DFT results

Crystal, Case, Theory, Remark, Result
low-density a-InGaZnO₄ (ρ = 4.75 g/cm³), "O atom (bonded to 2 In and 2 Zn; to 2 In and 1 Zn without the defect; 2.86 Å from the defect) at interstitial H (charge -1; as H on metal; nearest metals In at 1.7 Å, In at 3.0 Å, Ga at 3.2 Å, In at 3.3 Å and Zn at 3.6 Å)", HSE06 on r2SCAN geometries, such values missed their lab check; a learned potential made the glass; usually not the lowest form at this charge, ¹⁷O C_Q 5.38 MHz
amorphous In-Ga-Zn oxide (In:Ga:Zn = 1:3:6), "O atom (bonded to 1 Ga and 3 Zn; 2.48 Å from the defect) at an O vacancy (charge 0; the missing O was bonded to 1 Ga and 3 Zn; nearest metals Zn at 1.5 Å, Zn at 1.6 Å, Zn at 1.9 Å, Ga at 2.6 Å and Zn at 3.1 Å)", LAK on r2SCAN geometries, "such values missed their lab check; a learned potential made the glass; includes a lasting rearrangement of the glass; the sign means little, as η is near 1", ¹⁷O C_Q 2.13 MHz
amorphous 1:3:2 indium-gallium-zinc oxide, "O atom (bonded to 2 Ga and 2 Zn; 3.77 Å from the defect) at interstitial H (charge +1; as a hydroxyl; nearest metals Ga at 2.5 Å, Ga at 2.6 Å, In at 2.9 Å, In at 3.3 Å and Zn at 3.5 Å)", DFT-r2SCAN, "such values missed their lab check; a learned potential made the glass; the sign means little, as η is near 1", ¹⁷O C_Q 2.76 MHz; electric field gradient asymmetry parameter 0.99
amorphous In-Ga-Zn oxide (In:Ga:Zn = 5:1:6), "O atom (bonded to 2 In and 1 Zn; 2.86 Å from the defect) at interstitial H (charge -1; as a hydroxyl; nearest metals In at 2.6 Å, Zn at 2.6 Å, In at 2.7 Å, Zn at 2.7 Å and In at 2.8 Å)", LAK on r2SCAN geometries, "such values missed their lab check; a learned potential made the glass; the structure isn't a minimum in HSE06; it may ionize in a larger cell; metals trap two of the electrons, and in HSE06 such forms are almost never as stable as charge +1", ¹⁷O C_Q 4.29 MHz
amorphous 2:2:1 indium-gallium-zinc oxide, "O atom (bonded to 2 Ga and 1 Zn at 1.84 to 1.97 Å), defect-free, quenched sample 2", DFT-r2SCAN, such values missed their lab check; a learned potential made the glass, ¹⁷O C_Q 5.50 MHz; electric field gradient asymmetry parameter 0.51
In₂O₃ in the amorphous phase, "O atom (bonded to 4 In; 3.09 Å from the defect) at an O vacancy (charge +2; the missing O was bonded to 3 In; nearest metals In at 2.5 Å, In at 2.9 Å, In at 3.2 Å, In at 3.6 Å and In at 3.8 Å)", DFT-r2SCAN, such values missed their lab check; a learned potential made the glass; includes a lasting rearrangement of the glass, ¹⁷O C_Q 1.79 MHz; electric field gradient asymmetry parameter 0.21
amorphous 2:1:1 indium-gallium-zinc oxide, "O atom (bonded to 2 In and 1 Ga at 1.83 to 2.16 Å) (the lower in coupling of 2 such), defect-free, quenched sample 5", HSE06 on r2SCAN geometries, such values missed their lab check; a learned potential made the glass, ¹⁷O C_Q 5.31 MHz
a-InZnO (In:Zn = 1:2), "O atom (bonded to 1 In and 3 Zn; 3.72 Å from the defect) at an O vacancy (charge +2; the missing O was bonded to 1 In and 3 Zn; nearest metals Zn at 2.0 Å, Zn at 2.2 Å, In at 2.4 Å, Zn at 2.7 Å and Zn at 3.3 Å)", HSE06 on r2SCAN geometries, such values missed their lab check; a learned potential made the glass; includes a lasting rearrangement of the glass, ¹⁷O C_Q -2.23 MHz
amorphous In-Ga-Zn oxide (In:Ga:Zn = 1:1:2), "O atom (bonded to 2 Ga and 2 Zn at 1.94 to 2.09 Å), defect-free, quenched sample 6", HSE06 on r2SCAN geometries, such values missed their lab check; a learned potential made the glass, ¹⁷O C_Q -1.69 MHz
a-InGaO (In:Ga = 3:1), "O atom (bonded to 3 In at 2.07 to 2.13 Å), defect-free, quenched sample 2", HSE06 on r2SCAN geometries, such values missed their lab check; a learned potential made the glass, ¹⁷O C_Q 6.28 MHz
amorphous 1:2:1 indium-gallium-zinc oxide, "O atom (bonded to 2 In, 1 Ga and 1 Zn at 1.88 to 2.49 Å), defect-free, quenched sample 2", HSE06 on r2SCAN geometries, such values missed their lab check; a learned potential made the glass, ¹⁷O C_Q -3.99 MHz
amorphous In-Zn oxide (In:Zn = 1:1), "O atom (bonded to 1 In and 3 Zn at 1.98 to 2.14 Å), defect-free, quenched sample 2", LAK on r2SCAN geometries, such values missed their lab check; a learned potential made the glass, ¹⁷O C_Q -2.04 MHz
Ga₂O₃ in the amorphous phase, "O atom (bonded to 3 Ga at 1.86 to 1.89 Å), defect-free, quenched sample 4", DFT-r2SCAN, such values missed their lab check; a learned potential made the glass, ¹⁷O C_Q 5.71 MHz; electric field gradient asymmetry parameter 0.31
amorphous In-Ga oxide (In:Ga = 1:1), "O atom (bonded to 4 In; 2.92 Å from the defect) at an O vacancy (charge +2; the missing O was bonded to 1 In and 2 Ga; nearest metals Ga at 1.8 Å, In at 2.3 Å, Ga at 2.7 Å, Ga at 2.8 Å and In at 3.2 Å)", LAK on r2SCAN geometries, such values missed their lab check; a learned potential made the glass; includes a lasting rearrangement of the glass, ¹⁷O C_Q 1.81 MHz
a-GaZnO (Ga:Zn = 1:5), "O atom (bonded to 1 Ga and 3 Zn; 3.58 Å from the defect) at an O vacancy (charge 0; the missing O was bonded to 1 Ga and 2 Zn; nearest metals Ga at 1.6 Å, Zn at 1.6 Å, Zn at 1.7 Å, Zn at 3.2 Å and Ga at 3.3 Å)", LAK on r2SCAN geometries, such values missed their lab check; a learned potential made the glass, ¹⁷O C_Q 3.81 MHz
amorphous In-Ga-Zn oxide (In:Ga:Zn = 5:1:3), "O atom (bonded to 4 In; 3.14 Å from the defect) at an O vacancy (charge 0; the missing O was bonded to 3 In and 1 Zn; nearest metals In at 1.7 Å, In at 1.9 Å, Zn at 2.2 Å, In at 2.7 Å and In at 3.5 Å)", DFT-r2SCAN, such values missed their lab check; a learned potential made the glass, ¹⁷O C_Q 1.24 MHz; electric field gradient asymmetry parameter 0.59
amorphous 3:1:1 indium-gallium-zinc oxide, "O atom (bonded to 2 In and 1 Zn at 1.91 to 2.11 Å), defect-free, quenched sample 1", DFT-r2SCAN, such values missed their lab check; a learned potential made the glass, ¹⁷O C_Q 5.00 MHz; electric field gradient asymmetry parameter 0.47
amorphous 4:2:3 indium-gallium-zinc oxide, "O atom (bonded to 2 In, 1 Ga and 1 Zn; 3.52 Å from the defect) at an O vacancy (charge 0; the missing O was bonded to 2 In, 1 Ga and 1 Zn; nearest metals In at 1.7 Å, Zn at 1.9 Å, In at 2.5 Å, Ga at 2.6 Å and Zn at 3.5 Å)", HSE06 on r2SCAN geometries, such values missed their lab check; a learned potential made the glass; it may ionize in a larger cell, ¹⁷O C_Q -1.42 MHz
a-GaZnO (Ga:Zn = 5:1), "O atom (bonded to 3 Ga at 1.83 to 1.97 Å), defect-free, quenched sample 1", r2SCAN with semicore states, such values missed their lab check; a learned potential made the glass, ¹⁷O C_Q 3.40 MHz
a-InZnO (In:Zn = 1:5), "O atom (bonded to 4 Zn; 3.13 Å from the defect) at an O vacancy (charge +2; the missing O was bonded to 4 Zn; nearest metals Zn at 1.9 Å, Zn at 2.0 Å, Zn at 2.1 Å, Zn at 2.5 Å and Zn at 2.9 Å)", DFT-r2SCAN, such values missed their lab check; a learned potential made the glass, ¹⁷O C_Q -2.04 MHz; electric field gradient asymmetry parameter 0.61
amorphous In-Ga-Zn oxide (In:Ga:Zn = 2:1:2), "O atom (bonded to 1 In and 3 Zn at 1.96 to 2.13 Å), defect-free, quenched sample 2", LAK on r2SCAN geometries, such values missed their lab check; a learned potential made the glass, ¹⁷O C_Q 1.38 MHz
a-InZnO (In:Zn = 1:3), "O atom (bonded to 1 In and 3 Zn; to 1 In and 4 Zn without the defect; 3.22 Å from the defect) at an O vacancy holding one H (charge -1; as H on metal; the missing O was bonded to 1 In and 3 Zn; nearest metals Zn at 1.5 Å, Zn at 1.7 Å, Zn at 1.8 Å, Zn at 2.6 Å and Zn at 2.9 Å)", DFT-r2SCAN, "such values missed their lab check; a learned potential made the glass; metals trap two of the electrons, and in HSE06 such forms are almost never as stable as charge +1", ¹⁷O C_Q -3.40 MHz; electric field gradient asymmetry parameter 0.68
amorphous 10:1:1 indium-gallium-zinc oxide, "O atom (bonded to 4 In; 3.68 Å from the defect) at interstitial H (charge -1; as a hydroxyl; nearest metals In at 2.6 Å, Ga at 2.7 Å, In at 2.7 Å, In at 2.7 Å and In at 2.8 Å)", DFT-r2SCAN, "such values missed their lab check; a learned potential made the glass; it may ionize in a larger cell; metals trap two of the electrons, and in HSE06 such forms are almost never as stable as charge +1", ¹⁷O C_Q 2.03 MHz; electric field gradient asymmetry parameter 0.77